Calculated properties

monoclinic PSc4Se2Te (P2/m); DFT (r2SCAN); real part of the dielectric function at 633 nm 1.1; dielectric loss factor ε″ at 633 nm wavelength 6.1
orthorhombic AuZn3Zr3 (Imm2); DFT (r2SCAN); total DOS at the Fermi energy calculated with SOC 0.64 per eV per atom
trigonal manganese disulfide (P-3m1); r2SCAN+rVV10; closest Mn–S contact distance 2.33 Å
Sr3Zn4Al4 (I-43m); DFT (r2SCAN); zz component of the Sr electric-field-gradient tensor in its principal axis system -6.73 ×10²¹ V/m²; (V_xx − V_yy)/V_zz at the Sr site 0.00; Sr quadrupolar coupling magnitude 49.6 MHz; highest pure quadrupole resonance frequency of strontium 8.27 MHz; zz component of the Zn electric-field-gradient tensor in its principal axis system -1.68 ×10²¹ V/m²; (V_xx − V_yy)/V_zz at the Zn site 0.00